Simulation summary

With MACE-MPA-0 (machine-learned potential), we obtain for ordered Ba0.5Sr0.5SnSe3 (Amm2) a bulk modulus B0 of 46 GPa.
With DFT-PBEsol, we obtain for Sc3In2YN6 (P-3m1) (remark: without LO-TO splitting) a top zone-centre optical mode of 613 1/cm.
Calculations on VNi6Bi (P4/mmm) (biaxial ε∥ = -1%, (001) plane) with SevenNet-0 (machine-learned potential) yield an energy relative to the unstrained structure of 1.730 meV per atom and a direction-averaged in-plane stress σip (positive for tension) of -2.303 GPa.
Calculations on Cd3Pb2STe4 (R3m) (on the lattice of Cd3Hg2STe4) with PET-OMAD-S (machine-learned potential) (remark: without LO-TO splitting) yield a top zone-centre optical mode of 209 1/cm.
Calculations on Zr2PdSi2 (Immm) with DFT-HSE06 yield a mean atomic volume of 16.9 Å3/atom.
With SevenNet-l3i5 (machine-learned potential), we obtain for VRu2Ga (Fm-3m) a frequency of the lowest Γ-point optical mode (negative values denote imaginary frequencies) of 57.19 1/cm.
Calculations on ordered Sr0.25Ca0.75O2 (P2) with DFT-PBEsol yield a mean atomic volume of 13.0 Å3/atom.
With PET-MAD-S 1.6 (machine-learned potential), we obtain for Cs2KBr3 (P-3m1) a frequency of the lowest Γ-point optical mode (negative values denote imaginary frequencies) of 39.75 1/cm.
With r2SCAN+rVV10, we obtain for TaRu5 (Cmmm) an electronic density of states near the Fermi level (within about 0.2 eV) of 0.936 states/eV per atom.
With AM05, we obtain for Ba3CaSbTe2Cl (Immm) a mean atomic volume of 38.7 Å3/atom.
With HISS, we obtain for LiZn2ScSe4 (I-42m) a calculated VBM–CBM gap of 3.63 eV.
With PET-OMat-S (machine-learned potential), we obtain for Nb2Co5Rh (I4/mmm) an isotropic shear modulus μ (Hill approximation) of 117.5 GPa, an isotropic Young's modulus in the Voigt–Reuss–Hill (VRH) scheme of 296.6 GPa, a highest Gamma-point phonon wavenumber of the calculated cell of 267.9 1/cm, a mixing energy relative to NbRh3 and NbCo3 in the Pm-3m structure of 18.96 meV per atom, a Poisson's ratio (Voigt–Reuss–Hill average) of 0.262 and a longitudinal acoustic velocity (polycrystalline average) of 6.169 km/s.